Simulation summary

Pd₃Au₂In₂Sn(112̄0) surface [R3m], film 6.6 angstroms in thickness by DFT (PBEsol) -> mean nearest-neighbour (NN) spacing 2.680 Å, film thickness measured between the outermost atomic centers 5.084 Å, smallest interatomic separation 2.604 Å
CsRb3Sc4S8 [R3m] by SG4 (remark: doubtful) -> orientationally averaged effective hole mass (harmonic average) 0.546 m₀
SnHf₂MoS₈ [C2/m] by HSE06 hybrid DFT -> mean density of states in a window of roughly ±0.4 eV centred on EF 0.189 states/eV per atom
Na₃LaCl₆ [R3̄] by r2SCAN meta-GGA -> enthalpy of formation -2.33 eV atom⁻¹
YScPd2 [Immm] by HSE12s -> computed band gap Eg 0.00 eV
MgHfBi [I4/mmm] by mBEEF -> mean density of states in a window of roughly ±0.4 eV centred on EF 0.428 states/eV per atom
MoPt₂(001) surface [Immm], film 8.3 angstroms in thickness by DFT-LDA -> work function φ 5.43 eV
ZrPd₂Al₅(100) surface [I4/mmm], film 8.2 angstroms in thickness by r2SCAN meta-GGA -> mean nearest-neighbour (NN) spacing 2.591 Å, film thickness measured between the outermost atomic centers 6.251 Å, smallest interatomic separation 2.470 Å
Y₂ZrO₅ [C2/c], chlorine-for-oxygen substitution (site 3 of 3), on 1 of 20 sublattice sites by TPSS -> net spin magnetization integrated over the cell 1 μB, maximum spin magnetic moment on a single atom 0.277 μB
Ge5Si7 [P2], neutral Ge interstitial, 48-atom cell by GAM -> computed largest energy gap near the Fermi level 0.572 eV, computed E_gap (HOMO-LUMO) 0.000 eV
Ca₃Ni₂Zn₂Sb₄ [P3̄m1], copper-for-zinc substitution, on 1 of 6 sublattice sites by DFT (PBEsol) -> substitution energy 0.23 eV
NiC₄N₂H₈O₄ [C2/m], chlorine-for-oxygen substitution, on 1 of 8 sublattice sites by r2SCAN meta-GGA -> computed largest energy gap near the Fermi level 1.214 eV, computed E_gap (HOMO-LUMO) 1.214 eV
lithium zinc phosphate (LiZnPO₄) [I4̄], tin-for-phosphorus substitution, on 1 of 5 sublattice sites by DFT (PBEsol) -> substitution energy 6.96 eV
LiAgSO₄(100) surface [I4̄], film 5.1 angstroms in thickness by DFT (PBEsol) -> E_vac − E_CBM 3.60 eV
Li₃SrTa₄O₁₂ [Im3̄], copper-for-lithium substitution, on 1 of 6 sublattice sites by WC -> mean density of states in a window of roughly ±0.4 eV centred on EF 0.139 states/eV per atom
HfAgGe₂ [P4/nmm] by DFT (PBEsol) -> mean density of states in a window of roughly ±0.4 eV centred on EF 0.372 states/eV per atom